[DD-RSH-CAM] hafnium oxide (HfO2) [Pca2_1], interstitial Si (remark: the guest may have taken a host atom's site): nearest-neighbor Si-Hf distance (charge state -4) = 2.46 Å